InAl3AsSb3 (Amm2), Ga substituting for Al (next to 1 As and 3 Sb), 1 in 12
functional: r2SCAN
lattice constant a: 4.359 Å
lattice constant b: 8.678 Å
lattice constant c: 12.30 Å
mean distance from the doped site to its 4 nearest neighbours: 2.625 Å
change in volume per atom: -0.079 %